Task: estimate the mBEEF result for the (010) surface plane of Al₂GaHf₃NiPd₂ in #38 (6.1-Å-thick slab).
Answer: electronic density of states near the Fermi level (within about 0.2 eV) 0.829 states/eV per atom

Task: estimate the PBEsol result for the (010) surface plane of AlInSe₂ in #15 (12.1-Å-thick slab).
Answer: electron affinity (EA) 5.18 eV

Task: estimate the SevenNet-0 (machine-learned potential) result for a substitutional gallium impurity at the mercury site in AsHgS₃Tl in #64 (substituted fraction x = 1/4).
Answer: energy of substitution -1.26 eV

Q: What does vdW-DF2 give for the (100) surface plane of Cl₃CrRb in #15 (12.0-Å-thick slab) (remark: not the ground state)?
A: The largest atomic spin magnetic moment is 3.834 μ_B.

Q: What does PET-OMat-S (machine-learned potential) give for a neutral Ga vacancy (4-fold site) in Ca2InGa3Al4 in P-4m2 (40-atom cell, from the pure elements)?
A: The E_form is 0.72 eV.

Task: estimate the r²SCAN+rVV10 result for the (11-20) surface plane of CrMo₂N₄V in #187 (6.9-Å-thick slab).
Answer: surface energy 3.20 J m-2

Task: estimate the rVV10 result for a sheet of V2Sn3Se10 in C2/m (2 layers).
Answer: electronic density of states near the Fermi level (within about 0.2 eV) 0.455 states/eV per atom, spin polarization near EF 58.29 % and largest atomic spin magnetic moment 0.918 μ_B

Q: What does MACE-MPA-0 (machine-learned potential) give for the (101) surface plane of La₂Ni₂O₅ in #84 (8.3-Å-thick slab)?
A: The surface energy is 0.81 J m-2.